Simulation summary

Formula, Symmetry, System, Theory, Result
Zr2GeSiO8, "I-4, #82", -, DFT-PBE, conduction-band effective mass 1.65 m_e
Hf6C5, "C2/m, #12", -, DFT-PBEsol, DOS within ~0.4 eV of E_F 0.227 states/eV per atom
NaSbTe2, "R-3m, #166", "(11-20) face, 4.4 Å thick layer", PET-OMat-S+D3(BJ) (machine-learned potential), surface formation energy 0.36 J m-2
InGa2Al2Sb5, R3m, "(11-20) surface, 8.8 Å film", PBE+D3(BJ), "calculated direct gap E_g,dir 1.127 eV"